{"formula": "Tl2MoO6", "sg": "I41/a, #88", "xc": "DFT (r2SCAN)", "crystallographic density Dx [g/cm3]": 8.66, "E_compound − E_competing phases [meV atom⁻¹]": 29, "cohesive energy of the solid [eV/atom]": 4.31}